Calculated properties

Q: What does ωB97X-D3(BJ) give for the reactant complex of the gas-phase ligand exchange GaF3 + SiCl(CH3)3 → GaClF2 + SiF(CH3)3 (singlet)?
A: The Si-F distance (bond that the reaction forms) is 3.38 Å and the Si-F Mayer bond order (bond that the reaction forms) is 0.00.

Q: What does r2SCAN+rVV10 give for the removal of one surface atom as ZnF2(g) on initially bare amorphous InGaZnO4, after adsorbing 3.4 HF per nm² (1.16 nm² cell) (remark: not checked against measurements; a rebuilt layer, which a real surface needn't reach; an upper bound; one patch of a glass that a learned potential made)?
A: The removal energy (at the easiest site found, with any ligands taken from the surface) is 4.20 eV.

Task: estimate the TASK result for (V_O + Cl) near the interface of cation-terminated In₀.₅Ga₀.₅As(001) with overlying Al₂O₃ (interface 1 (cation-terminated upper (001) face of In₀.₅Ga₀.₅As under Al₂O₃), 0.1 Å into In₀.₅Ga₀.₅As) (remark: one site in one model; shallow levels aren't counted; includes a wider rearrangement of the stack; its depth differs with its charge).
Answer: stable charge with the Fermi level at the VBM of In0.5Ga0.5As 1 e and stable charge with the Fermi level at the CBM of In0.5Ga0.5As -1 e

Task: estimate the harmonic transition-state theory on r2SCAN+rVV10//rev-vdW-DF2 result for the reaction CO* → C* + O* on Mo(321) precovered with 9.0 CO per nm² (1.11 nm² cell) (remark: the same calculation in rev-vdW-DF2 missed its lab check on clean surfaces' barriers; the layer has a lower arrangement that the search missed; the surface itself rearranges; counts from the reactant's rearranged layer; the search may have missed a lower arrangement of the layer; any barrier to entering the layer is left out; no saddle was found on the path).
Answer: log10 of the reaction probability per collision from the gas (300 °C, if the layer doesn't block it) 0.0

Task: estimate the result of a collision-limit estimate on CCSD(T)//PBE0-D3(BJ) for the gas-phase reaction Cr(CO)3 → Cr(CO)2 + CO (remark: not checked against measurements; a ground state's spin is unsure; the program warned about an electronic state).
Answer: log10 of an upper bound on the high-pressure rate constant in s⁻¹ (200 °C) 2.9, log10 of an upper bound on the high-pressure rate constant in s⁻¹ (300 °C) 5.3 and log10 of an upper bound on the high-pressure rate constant in s⁻¹ (400 °C) 7.0

Q: What does hybrid DFT (HSE06) give for an Ir interstitial (Irᵢ) in alpha-quartz SiO₂ [P3₂21, trigonal] (charge 0, spin 1/2, about C1 symmetry, nucleus: Si with 4 O at 1.61 to 1.63 Å, 2.67 Å from the atom with the most spin) (remark: the isotropic part lacks core polarization)?
A: The isotropic ²⁹Si hyperfine coupling a is -3.64 MHz and the axial ²⁹Si hyperfine coupling b (A∥ = a + 2b) is -0.62 MHz.

Q: What does r2SCAN+rVV10//rev-vdW-DF2 give for the reaction Rh(hfac)(CO)2(g) + 5/2 O2(g) → Rh(s) + 5/2 CF2O(g) + 2 CO2(g) + 5/2 CO(g) + HF(g) (hfac: hexafluoroacetylacetonate) (remark: this method missed its lab check, putting depositions too far uphill)?
A: The electronic reaction energy is -8.00 eV, the reaction free energy with each gas at 1 bar (200 °C) is -11.54 eV, the reaction free energy with each gas at 1 bar (300 °C) is -12.22 eV and the reaction free energy with each gas at 1 bar (400 °C) is -12.90 eV.

Q: What does r2SCAN+rVV10 give for t-ZrO₂:Er (P42/nmc) with 6.25% Er on the cation sublattice and 1.56% charge-compensating V_O on the O sublattice (epitaxial constraint: polar phase (111), biaxial strain 0%, orientation of lowest energy for this phase, 1 SQS, Zr₃₀Er₂O₆₃)?
A: The mean bond length of Er is 2.308 Å.